According to r2SCAN, the barium hafnium copper arsenide BaHf2CuAs4 [No. 63] has a mean Bader basin volume (Ba) of 25.8 Å³, a mean Bader basin volume (Hf) of 14.6 Å³, a mean Bader basin volume (Cu) of 13.6 Å³ and a mean Bader basin volume (As) of 28.5 Å³.